Simulation summary

compound & case & functional & remark & result \\
\hline
gaseous TaH2F2 & name: difluorodihydridotantalum & G0W0@ωB97X-D3(BJ)//ωB97X-D3(BJ) & not checked against measurements & binding energy of occupied level 1, counted from the highest, with levels of like energy grouped 8.1 eV; binding energy of occupied level 2, counted from the highest, with levels of like energy grouped 11.7 eV; binding energy of occupied level 3, counted from the highest, with levels of like energy grouped 12.2 eV; binding energy of occupied level 4, counted from the highest, with levels of like energy grouped 12.6 eV; binding energy of occupied level 5, counted from the highest, with levels of like energy grouped 15.8 eV; binding energy of occupied level 6, counted from the highest, with levels of like energy grouped 16.3 eV \\
gaseous HfCp2(OH)2 & name: bis(cyclopentadienyl)dihydroxohafnium & G0W0@ωB97X-D3(BJ)//ωB97X-D3(BJ) & not checked against measurements & binding energy of occupied level 1, counted from the highest, with levels of like energy grouped 8.4 eV; binding energy of occupied level 2, counted from the highest, with levels of like energy grouped 8.9 eV; binding energy of occupied level 3, counted from the highest, with levels of like energy grouped 9.5 eV; binding energy of occupied level 4, counted from the highest, with levels of like energy grouped 10.4 eV; binding energy of occupied level 5, counted from the highest, with levels of like energy grouped 11.2 eV; binding energy of occupied level 6, counted from the highest, with levels of like energy grouped 13.0 eV \\
gaseous Cr(CO)4(OH2) & name: aquatetracarbonylchromium & G0W0@ωB97X-D3(BJ)//ωB97X-D3(BJ) & not checked against measurements & binding energy of occupied level 1, counted from the highest, with levels of like energy grouped 7.3 eV; binding energy of occupied level 2, counted from the highest, with levels of like energy grouped 7.5 eV; binding energy of occupied level 3, counted from the highest, with levels of like energy grouped 13.4 eV; binding energy of occupied level 4, counted from the highest, with levels of like energy grouped 13.5 eV; binding energy of occupied level 5, counted from the highest, with levels of like energy grouped 14.5 eV; binding energy of occupied level 6, counted from the highest, with levels of like energy grouped 14.9 eV \\
gaseous SeMePh & name: methyl(phenyl)selenium & G0W0@ωB97X-D3(BJ)//ωB97X-D3(BJ) & - & binding energy of occupied level 1, counted from the highest, with levels of like energy grouped 7.8 eV; binding energy of occupied level 2, counted from the highest, with levels of like energy grouped 9.3 eV; binding energy of occupied level 3, counted from the highest, with levels of like energy grouped 10.0 eV; binding energy of occupied level 4, counted from the highest, with levels of like energy grouped 11.0 eV; binding energy of occupied level 5, counted from the highest, with levels of like energy grouped 12.0 eV; binding energy of occupied level 6, counted from the highest, with levels of like energy grouped 12.4 eV \\
gaseous SbF2 & name: antimony difluoride & G0W0@ωB97X-D3(BJ)//ωB97X-D3(BJ) & not checked against measurements & binding energy of occupied level 1, counted from the highest, with levels of like energy grouped 8.8 eV; binding energy of occupied level 2, counted from the highest, with levels of like energy grouped 12.7 eV; binding energy of occupied level 3, counted from the highest, with levels of like energy grouped 13.3 eV; binding energy of occupied level 4, counted from the highest, with levels of like energy grouped 14.5 eV; binding energy of occupied level 5, counted from the highest, with levels of like energy grouped 14.9 eV; binding energy of occupied level 6, counted from the highest, with levels of like energy grouped 15.0 eV \\
gaseous SiMe2(NMe2) & name: (dimethylamido)dimethylsilicon & G0W0@ωB97X-D3(BJ)//ωB97X-D3(BJ) & not checked against measurements & binding energy of occupied level 1, counted from the highest, with levels of like energy grouped 6.8 eV; binding energy of occupied level 2, counted from the highest, with levels of like energy grouped 8.8 eV; binding energy of occupied level 3, counted from the highest, with levels of like energy grouped 9.5 eV; binding energy of occupied level 4, counted from the highest, with levels of like energy grouped 10.9 eV; binding energy of occupied level 5, counted from the highest, with levels of like energy grouped 11.1 eV; binding energy of occupied level 6, counted from the highest, with levels of like energy grouped 11.9 eV \\
gaseous Al(iPr)3 & name: triisopropylaluminium & G0W0@ωB97X-D3(BJ)//ωB97X-D3(BJ) & - & binding energy of occupied level 1, counted from the highest, with levels of like energy grouped 8.8 eV \\
gaseous MoCl(NCMe) & name: (acetonitrile)chloromolybdenum & G0W0@ωB97X-D3(BJ)//ωB97X-D3(BJ) & not checked against measurements; a ground state's spin is unsure & binding energy of occupied level 1, counted from the highest, with levels of like energy grouped 7.1 eV; binding energy of occupied level 2, counted from the highest, with levels of like energy grouped 7.2 eV; binding energy of occupied level 3, counted from the highest, with levels of like energy grouped 7.9 eV; binding energy of occupied level 4, counted from the highest, with levels of like energy grouped 9.8 eV; binding energy of occupied level 5, counted from the highest, with levels of like energy grouped 10.3 eV; binding energy of occupied level 6, counted from the highest, with levels of like energy grouped 10.6 eV \\
gaseous GaH3(NCMe) & name: (acetonitrile)trihydridogallium & G0W0@ωB97X-D3(BJ)//ωB97X-D3(BJ) & - & binding energy of occupied level 1, counted from the highest, with levels of like energy grouped 9.9 eV \\
gaseous GeOCl & name: chlorooxogermanium & G0W0@ωB97X-D3(BJ)//ωB97X-D3(BJ) & not checked against measurements & binding energy of occupied level 1, counted from the highest, with levels of like energy grouped 10.6 eV; binding energy of occupied level 2, counted from the highest, with levels of like energy grouped 11.2 eV; binding energy of occupied level 3, counted from the highest, with levels of like energy grouped 11.6 eV; binding energy of occupied level 4, counted from the highest, with levels of like energy grouped 12.0 eV; binding energy of occupied level 5, counted from the highest, with levels of like energy grouped 12.9 eV; binding energy of occupied level 6, counted from the highest, with levels of like energy grouped 13.0 eV \\